Relaxed structures from a DFT study of S on C's site at the Si core of the 30° Shockley partial in SiC (F-43m)

They can include metastable forms and reference structures, such as a clean host or a free molecule. Learned potentials proposed many of the starting structures, and made any amorphous part.

The defect in the dipole's cell (C287SSi288), relaxed in r2SCAN:
576
Lattice="16.4965 -15.1155 0.7512 15.6266 15.1155 -0.6638 0 0 12.3218" pbc="T T T"
C 9.608 7.221 -0.275
Si 20.334 5.349 -0.166
C 20.321 7.227 -0.171
Si 11.405 7.836 -0.192
Si 22.088 7.865 -0.226
C 11.426 9.735 -0.176
C 16.852 2.196 -0.055
Si 13.271 2.822 -0.092
Si 18.61 2.831 -0.079
C 13.224 4.708 -0.145
C 18.571 4.714 -0.124
Si 15.002 5.335 -0.123
C 14.987 7.223 -0.135
Si 16.765 7.848 -0.13
C 16.772 9.737 -0.107
Si 13.22 10.359 -0.113
Si 18.549 10.361 -0.124
C 18.57 12.247 -0.073
Si 11.667 0.299 0.041
Si 16.929 0.311 0.03
C 13.268 12.265 -0.044
Si 15.074 12.896 -0.022
C 9.974 -0.364 0.115
Si 9.989 -2.25 0.23
Si 20.62 -2.191 0.177
C 22.502 -5.354 0.313
C 24.287 -2.808 0.335
Si 8.252 -4.812 0.368
Si 24.282 -4.738 0.388
C 8.273 -2.993 0.361
C 6.462 -5.389 0.454
Si 4.708 -2.234 0.547
Si 26.11 -2.485 0.592
C 4.737 -0.338 0.658
Si 3.054 0.32 0.743
C 31.686 -0.319 0.842
S 26.244 -0.299 0.903
Si 29.949 0.335 0.895
C 3.239 2.21 0.913
Si 5.064 2.82 0.975
Si 26.526 2.903 1.144
C 5.1 4.711 1.058
C 26.548 4.763 1.17
Si 6.909 5.312 1.189
Si 8.711 7.853 1.242
C 7.369 -0.501 1.26
C 8.786 2.143 1.317
C 24.74 2.382 1.276
C 10.527 4.698 1.327
Si 22.986 5.398 1.289
C 22.982 7.26 1.297
Si 10.569 2.806 1.385
Si 21.262 2.847 1.405
C 15.903 4.71 1.425
C 21.234 4.73 1.368
Si 12.317 5.326 1.38
Si 17.676 5.337 1.416
C 12.306 7.219 1.363
C 17.657 7.223 1.406
Si 14.094 7.844 1.402
Si 19.431 7.85 1.379
C 14.106 9.741 1.427
C 19.43 9.731 1.399
Si 15.895 10.364 1.444
C 23.016 -0.324 1.503
C 14.18 2.194 1.472
C 19.513 2.204 1.467
Si 15.951 2.823 1.473
C 15.934 12.259 1.505
Si 17.725 12.893 1.494
C 12.524 -0.326 1.62
C 17.839 -0.32 1.584
Si 9.004 0.269 1.571
Si 14.28 0.308 1.583
Si 19.59 0.318 1.551
C 14.405 -12.891 1.693
Si 16.2 -12.263 1.671
C 16.235 -10.377 1.73
Si 18.025 -9.751 1.742
Si 16.221 -4.718 1.739
C 16.171 -2.834 1.689
Si 12.611 -2.209 1.707
Si 17.94 -2.206 1.684
Si 24.489 0.65 1.748
Si 12.697 -9.725 1.779
C 12.69 -7.852 1.798
C 18.032 -7.863 1.765
Si 14.468 -7.225 1.766
Si 19.822 -7.241 1.801
C 14.445 -5.345 1.753
C 19.807 -5.35 1.781
Si 10.888 -4.73 1.817
Si 21.593 -4.724 1.831
C 10.855 -2.852 1.781
C 21.55 -2.829 1.766
Si 7.36 -2.302 1.841
Si 23.324 -2.183 1.805
C 23.415 -7.892 1.918
Si 9.134 -7.241 1.898
C 9.124 -5.377 1.911
C 25.216 -5.344 1.966
Si 5.575 -4.763 2.009
C 5.59 -2.892 2.037
Si 27.032 -4.777 2.118
Si 5.801 0.275 2.113
C 27.058 -2.858 2.176
Si 28.885 -2.23 2.254
C 2.194 -0.326 2.275
Si 0.455 0.319 2.325
C 29.037 -0.317 2.415
C 5.99 2.152 2.506
Si 27.408 0.433 2.706
C 27.394 2.273 2.675
Si 25.659 5.4 2.737
Si 7.82 2.743 2.781
C 7.815 4.661 2.764
C 23.873 4.824 2.826
Si 9.608 5.314 2.84
C 9.61 7.222 2.808
Si 23.868 2.993 2.867
C 13.221 4.704 2.936
Si 20.336 5.352 2.916
C 14.989 7.223 2.945
C 20.323 7.232 2.908
Si 11.404 7.841 2.891
Si 22.09 7.873 2.854
C 11.426 9.741 2.913
C 11.483 2.182 2.966
C 16.855 2.197 3.025
C 22.16 2.228 2.952
Si 13.265 2.817 2.991
Si 18.612 2.833 3.002
C 18.573 4.716 2.956
Si 15.001 5.333 2.957
Si 16.768 7.85 2.95
C 16.779 9.74 2.973
Si 13.219 10.364 2.971
Si 18.559 10.366 2.956
C 13.257 12.264 3.037
C 18.602 12.258 3.005
C 15.189 -0.322 3.128
C 20.461 -0.316 3.129
Si 11.585 0.302 3.134
Si 16.938 0.312 3.111
Si 22.172 0.331 3.076
Si 15.063 12.892 3.059
C 17.064 -12.902 3.2
Si 18.865 -12.272 3.212
C 13.51 -2.84 3.246
C 18.848 -2.836 3.249
Si 15.269 -2.204 3.217
C 9.791 -0.344 3.216
Si 13.559 -12.231 3.259
C 13.574 -10.359 3.305
C 18.908 -10.383 3.283
Si 20.706 -9.762 3.338
Si 15.357 -9.735 3.281
C 15.356 -7.856 3.303
Si 17.138 -7.229 3.303
C 11.785 -5.355 3.342
C 17.119 -5.347 3.288
Si 13.552 -4.718 3.295
Si 18.897 -4.72 3.304
Si 9.945 -2.217 3.315
Si 20.615 -2.201 3.269
C 10.033 -7.86 3.411
C 20.721 -7.867 3.355
Si 11.803 -7.226 3.351
Si 22.515 -7.243 3.43
C 22.519 -5.334 3.394
C 24.325 -2.751 3.415
C 6.455 -5.371 3.535
Si 8.217 -4.731 3.454
Si 24.308 -4.689 3.471
C 8.179 -2.816 3.453
Si 4.77 -2.243 3.623
Si 26.16 -2.196 3.723
C 4.95 -0.35 3.713
Si 3.155 0.304 3.805
C 31.668 -0.325 3.927
Si 29.941 0.326 4.003
Si 24.743 0.546 4.036
C 3.264 2.199 3.986
Si 5.08 2.811 4.048
C 26.398 -0.301 4.058
C 5.107 4.708 4.13
Si 26.531 2.939 4.256
C 26.549 4.79 4.259
Si 6.912 5.316 4.265
Si 8.712 7.864 4.321
C 8.752 2.125 4.417
C 24.779 2.365 4.368
C 10.52 4.689 4.41
C 21.231 4.733 4.45
Si 22.982 5.406 4.387
C 12.305 7.217 4.442
C 22.98 7.266 4.38
C 14.182 2.193 4.549
C 19.507 2.206 4.549
Si 10.556 2.792 4.472
Si 21.256 2.852 4.498
C 15.904 4.709 4.505
Si 12.314 5.322 4.46
Si 17.676 5.337 4.496
C 17.657 7.222 4.486
Si 14.095 7.843 4.482
Si 19.43 7.848 4.461
C 14.108 9.739 4.505
C 19.428 9.728 4.482
Si 15.896 10.363 4.522
C 23.18 -0.279 4.619
Si 14.284 0.308 4.645
Si 15.952 2.823 4.552
C 15.937 12.258 4.578
Si 17.727 12.894 4.565
C 12.531 -0.328 4.667
C 17.828 -0.319 4.672
Si 19.573 0.318 4.651
C 14.404 -12.895 4.776
Si 16.195 -12.261 4.754
C 16.233 -10.376 4.812
Si 18.024 -9.746 4.823
C 18.034 -7.859 4.846
Si 14.469 -7.223 4.849
C 14.445 -5.344 4.837
Si 16.221 -4.717 4.822
C 10.856 -2.857 4.837
C 16.169 -2.834 4.772
C 21.569 -2.813 4.846
Si 12.611 -2.211 4.774
Si 17.937 -2.205 4.768
Si 8.932 0.261 4.822
Si 12.698 -9.718 4.866
C 12.693 -7.847 4.882
Si 19.825 -7.235 4.882
C 19.814 -5.342 4.861
Si 10.89 -4.733 4.884
Si 21.604 -4.711 4.91
Si 23.354 -2.157 4.886
C 23.418 -7.888 4.996
Si 9.134 -7.242 4.961
C 9.125 -5.379 4.956
C 25.22 -5.333 5.044
Si 5.573 -4.767 5.102
C 5.577 -2.901 5.15
Si 7.338 -2.295 5.103
Si 27.024 -4.738 5.192
C 27.059 -2.832 5.265
Si 28.878 -2.216 5.343
C 2.209 -0.324 5.319
Si 0.465 0.318 5.382
Si 5.725 0.292 5.367
C 29.006 -0.311 5.511
Si 27.256 0.349 5.626
C 5.958 2.178 5.604
C 7.341 -0.49 5.681
C 27.382 2.24 5.742
C 7.809 4.671 5.845
Si 25.65 5.406 5.821
Si 7.801 2.759 5.871
Si 23.881 2.925 5.918
C 23.876 4.79 5.9
Si 9.606 5.318 5.92
C 9.61 7.226 5.886
Si 22.087 7.867 5.938
C 11.5 2.183 6.044
C 22.157 2.229 6.027
C 13.225 4.707 6.015
C 18.571 4.715 6.038
Si 15.002 5.334 6.037
Si 20.333 5.351 5.998
C 14.989 7.222 6.025
C 20.321 7.228 5.99
Si 11.404 7.846 5.967
Si 16.766 7.848 6.03
C 11.427 9.746 5.983
Si 13.221 10.365 6.046
Si 18.549 10.361 6.037
Si 22.237 0.346 6.125
C 16.851 2.197 6.107
Si 13.272 2.822 6.068
Si 18.609 2.833 6.085
C 16.773 9.736 6.054
C 18.571 12.247 6.087
C 13.271 12.262 6.113
Si 15.073 12.895 6.136
C 15.171 -0.32 6.212
C 20.494 -0.305 6.188
Si 11.668 0.299 6.202
Si 16.928 0.312 6.195
C 17.069 -12.903 6.275
Si 13.536 -12.253 6.341
Si 18.869 -12.272 6.287
C 13.499 -2.835 6.328
C 18.854 -2.832 6.328
Si 15.262 -2.203 6.298
Si 20.623 -2.189 6.342
C 9.974 -0.364 6.276
C 13.57 -10.37 6.386
C 18.91 -10.384 6.357
Si 20.709 -9.766 6.415
Si 15.352 -9.741 6.363
C 15.356 -7.859 6.383
C 20.723 -7.87 6.434
Si 11.797 -7.222 6.433
Si 17.138 -7.23 6.383
C 11.776 -5.347 6.424
C 17.121 -5.346 6.368
Si 13.547 -4.715 6.376
Si 18.9 -4.717 6.384
Si 9.989 -2.25 6.391
C 10.021 -7.844 6.495
Si 22.516 -7.243 6.51
C 22.519 -5.336 6.476
Si 8.252 -4.811 6.529
Si 24.309 -4.688 6.547
C 8.273 -2.993 6.522
C 24.32 -2.763 6.496
C 6.462 -5.388 6.616
Si 4.709 -2.234 6.707
Si 26.142 -2.182 6.801
C 4.74 -0.338 6.817
Si 3.057 0.32 6.902
C 31.691 -0.321 6.998
Si 29.944 0.321 7.049
C 26.296 -0.284 7.104
C 3.241 2.211 7.073
Si 5.065 2.822 7.135
C 5.102 4.713 7.218
Si 26.52 2.909 7.304
C 26.545 4.774 7.333
Si 6.91 5.316 7.349
C 7.37 -0.501 7.421
C 24.752 2.352 7.429
Si 8.712 7.863 7.4
C 8.787 2.144 7.477
Si 10.569 2.806 7.545
C 10.527 4.698 7.487
C 21.232 4.731 7.531
Si 12.318 5.325 7.538
Si 22.986 5.397 7.457
C 12.307 7.218 7.518
C 22.981 7.261 7.461
Si 19.431 7.85 7.541
C 14.179 2.193 7.633
C 19.512 2.206 7.63
Si 15.95 2.824 7.635
Si 21.263 2.848 7.571
C 15.902 4.71 7.586
Si 17.675 5.338 7.578
C 17.657 7.223 7.567
Si 14.095 7.843 7.561
C 14.108 9.739 7.585
C 19.43 9.731 7.56
Si 15.896 10.363 7.604
C 17.841 -0.318 7.747
C 23.085 -0.31 7.661
Si 9.004 0.269 7.731
Si 14.278 0.308 7.744
Si 19.593 0.319 7.717
C 15.936 12.257 7.663
Si 17.726 12.892 7.654
Si 16.196 -12.266 7.831
C 16.171 -2.834 7.85
Si 17.94 -2.204 7.846
C 12.523 -0.325 7.781
Si 24.719 0.531 7.757
C 14.408 -12.9 7.852
C 16.234 -10.379 7.891
Si 18.024 -9.751 7.903
Si 12.693 -9.727 7.941
C 18.033 -7.863 7.926
Si 14.468 -7.225 7.927
C 14.446 -5.345 7.914
C 19.811 -5.347 7.941
Si 16.221 -4.717 7.9
C 10.854 -2.851 7.943
C 21.555 -2.825 7.926
Si 12.61 -2.208 7.868
Si 23.33 -2.167 7.947
C 12.691 -7.852 7.959
Si 19.824 -7.238 7.961
Si 10.888 -4.73 7.979
Si 21.598 -4.717 7.988
Si 7.36 -2.302 8.002
C 23.417 -7.888 8.078
Si 9.132 -7.238 8.061
C 9.123 -5.374 8.072
C 25.221 -5.336 8.123
Si 5.575 -4.762 8.171
C 5.589 -2.891 8.198
Si 27.027 -4.743 8.26
C 27.069 -2.84 8.332
Si 5.802 0.274 8.274
Si 28.888 -2.224 8.41
C 2.198 -0.327 8.433
Si 0.46 0.317 8.477
C 29.039 -0.321 8.562
Si 27.307 0.329 8.62
C 5.99 2.152 8.666
C 27.384 2.229 8.806
Si 7.82 2.743 8.941
C 7.814 4.66 8.924
Si 25.656 5.399 8.893
Si 23.883 2.955 8.995
C 23.876 4.804 8.983
Si 9.607 5.312 8.999
C 9.61 7.219 8.965
Si 11.405 7.836 9.043
Si 22.09 7.873 9.016
C 11.483 2.182 9.127
C 22.164 2.226 9.11
C 13.22 4.704 9.096
C 18.572 4.717 9.117
Si 15 5.333 9.118
Si 20.335 5.353 9.077
C 14.988 7.223 9.106
C 20.323 7.232 9.07
Si 16.767 7.85 9.112
C 11.427 9.732 9.055
C 16.778 9.741 9.134
Si 13.219 10.359 9.126
Si 18.558 10.366 9.117
Si 22.212 0.333 9.207
C 16.854 2.198 9.186
Si 13.265 2.817 9.151
Si 18.611 2.833 9.162
C 13.263 12.259 9.195
C 18.601 12.259 9.167
Si 15.067 12.89 9.216
C 15.188 -0.321 9.289
C 20.483 -0.311 9.283
Si 11.585 0.302 9.295
Si 16.937 0.313 9.271
C 17.066 -12.903 9.359
Si 13.538 -12.255 9.408
Si 18.865 -12.272 9.372
C 18.908 -10.384 9.443
Si 15.352 -9.742 9.44
C 17.119 -5.347 9.448
C 13.51 -2.84 9.407
C 18.851 -2.834 9.409
Si 15.269 -2.204 9.378
Si 20.619 -2.196 9.425
C 9.79 -0.344 9.377
C 13.569 -10.372 9.464
Si 20.706 -9.763 9.499
C 15.355 -7.859 9.463
C 20.722 -7.867 9.515
Si 11.802 -7.227 9.511
Si 17.137 -7.231 9.462
C 11.785 -5.355 9.503
Si 13.552 -4.718 9.455
Si 18.898 -4.719 9.463
Si 9.944 -2.217 9.476
C 10.031 -7.859 9.573
Si 22.515 -7.243 9.59
C 22.521 -5.333 9.555
Si 8.216 -4.731 9.616
Si 24.311 -4.69 9.623
C 8.179 -2.816 9.615
C 24.334 -2.754 9.569
C 6.454 -5.371 9.697
Si 4.77 -2.243 9.784
Si 26.174 -2.206 9.862
C 4.949 -0.35 9.875
Si 3.154 0.304 9.965
C 31.678 -0.327 10.079
Si 29.953 0.322 10.112
Si 24.771 0.528 10.118
C 3.263 2.197 10.147
C 26.435 -0.324 10.161
Si 5.079 2.809 10.208
C 5.106 4.706 10.291
Si 26.531 2.93 10.367
C 26.552 4.784 10.411
Si 6.91 5.311 10.425
C 24.788 2.342 10.514
Si 22.985 5.398 10.537
C 22.981 7.261 10.539
Si 8.709 7.85 10.479
C 8.752 2.125 10.577
Si 10.556 2.791 10.633
Si 21.259 2.85 10.647
C 10.519 4.688 10.57
C 21.231 4.731 10.609
Si 12.313 5.32 10.62
C 12.304 7.215 10.601
C 17.656 7.222 10.648
Si 14.093 7.842 10.643
Si 19.429 7.848 10.622
C 19.427 9.728 10.644
C 14.182 2.193 10.711
C 19.508 2.205 10.708
Si 15.951 2.823 10.713
C 15.903 4.71 10.666
Si 17.676 5.337 10.657
C 14.106 9.738 10.666
Si 15.895 10.363 10.684
C 15.936 12.259 10.741
Si 17.727 12.894 10.727
C 12.531 -0.328 10.828
C 17.83 -0.319 10.828
C 23.204 -0.28 10.771
Si 14.283 0.308 10.806
Si 19.577 0.317 10.8
C 14.405 -12.899 10.929
Si 16.195 -12.263 10.909
C 16.17 -2.834 10.933
Si 12.611 -2.212 10.935
Si 17.938 -2.205 10.927
C 16.233 -10.377 10.971
Si 12.698 -9.721 11.019
Si 18.023 -9.748 10.983
C 18.032 -7.86 11.006
C 12.693 -7.849 11.041
Si 14.469 -7.224 11.008
Si 19.823 -7.237 11.042
C 14.446 -5.344 10.997
C 19.812 -5.344 11.021
Si 10.889 -4.734 11.045
Si 16.221 -4.718 10.982
C 10.855 -2.857 10.998
C 21.57 -2.815 11.004
Si 23.351 -2.157 11.023
Si 8.932 0.261 10.984
Si 9.133 -7.244 11.121
C 9.125 -5.38 11.118
Si 21.6 -4.715 11.066
C 23.415 -7.894 11.157
C 25.214 -5.347 11.204
Si 5.572 -4.767 11.263
Si 27.032 -4.788 11.334
C 5.577 -2.901 11.311
Si 7.338 -2.295 11.264
C 27.072 -2.88 11.401
Si 28.891 -2.235 11.496
C 2.206 -0.324 11.481
Si 0.462 0.318 11.54
Si 5.724 0.291 11.528
Si 27.413 0.428 11.519
C 29.056 -0.325 11.656
C 7.341 -0.49 11.843
C 5.957 2.176 11.765
C 27.397 2.252 11.877
Si 7.8 2.757 12.033
C 7.808 4.668 12.006
Si 25.653 5.398 11.974
Si 23.88 2.921 12.053
C 23.879 4.785 12.055
Si 9.605 5.314 12.081
C 11.5 2.183 12.206
C 22.158 2.227 12.182
C 20.488 -0.308 12.338
Si 22.223 0.345 12.255
C 17.066 -12.903 12.434
Si 18.868 -12.274 12.447
C 15.172 -0.321 12.372
Si 13.556 -12.238 12.491
C 13.574 -10.364 12.544
C 18.908 -10.386 12.518
Si 15.357 -9.738 12.521
C 15.357 -7.857 12.544
Si 17.139 -7.23 12.543
C 17.121 -5.347 12.529
Si 13.547 -4.716 12.536
Si 18.899 -4.718 12.545
C 13.499 -2.836 12.488
C 18.853 -2.834 12.488
Si 15.263 -2.203 12.459
Si 20.706 -9.771 12.575
C 20.717 -7.876 12.595
Si 11.798 -7.223 12.592
C 11.776 -5.349 12.585
C 10.023 -7.85 12.654
Si 22.508 -7.258 12.67
